{"formula": "monoclinic Sn6GeSi5", "sg": "Pm, monoclinic", "case": "Al replacing Sn (Al_Sn) (site 3 of 6), on 1 of 12 sublattice sites", "xc": "DFT-PBEsol", "energy of substitution [eV]": 0.20}
{"formula": "monoclinic TiZrSi2O8", "sg": "Cm, monoclinic", "case": "Hf replacing Ti (Hf_Ti), on 1 of 4 sublattice sites", "xc": "DFT-PBEsol", "energy of substitution [eV]": -1.27}
{"formula": "triclinic BiY6P2Te3", "sg": "P-1, triclinic", "case": "Sc replacing Y (Sc_Y) (next to 1 Bi, 2 P and 3 Te), on 1 of 18 sublattice sites", "xc": "DFT-HSE06", "energy of substitution [eV]": 0.67}
{"formula": "trigonal AlIr2Y3Mg3", "sg": "P31m, trigonal", "case": "Ag replacing Ir (Ag_Ir), on 1 of 6 sublattice sites", "xc": "PET-OMat-S (machine-learned potential)", "energy of substitution [eV]": 0.84}
{"formula": "trigonal Ga3PdCa3Ge2", "sg": "P31m, trigonal", "case": "Al replacing Ge (Al_Ge), on 1 of 6 sublattice sites", "xc": "optB88-vdW", "remark": "doubtful: it includes the strain energy of another functional's geometry", "energy of substitution [eV]": 0.82}
{"formula": "trigonal tantalum disilicide", "sg": "P3_212, trigonal", "case": "Na replacing Ta (Na_Ta), on 1 of 9 sublattice sites", "xc": "DFT-r2SCAN", "energy of substitution [eV]": 3.97}
{"formula": "TiAl3-type Pt3V", "case": "Sb replacing vanadium (Sb_V), on 1 of 8 sublattice sites", "xc": "PET-OMat-S (machine-learned potential)", "energy of substitution [eV]": 1.36}
{"formula": "cubic NiIrY2", "sg": "Fm-3m, cubic", "case": "Zr replacing Y (Zr_Y), on 1 of 16 sublattice sites", "xc": "r²SCAN+rVV10+SOC", "remark": "doubtful: it includes the strain energy of another functional's geometry", "energy of substitution [eV]": -0.07}